1. (010) NbWMo<sub>4</sub> surface in No. 35, thickness t = 6.7 Å: r²SCAN density of states within about 0.2 eV of the Fermi energy 0.857 states/eV per atom
2. (11-20) KLiMnCl<sub>6</sub> surface in No. 149, thickness t = 12.5 Å: EV93 maximum local spin moment 2.970 μ_B
3. Ba2Mg4Te5S in C2: HSE cell volume per atom 31.4 A^3/atom
4. ScNiAl4 in P21/m, (110) surface, 3.8 Å film: AM05 (remark: doubtful: it includes the strain energy of another functional's geometry) specific surface energy 1.85 J/m²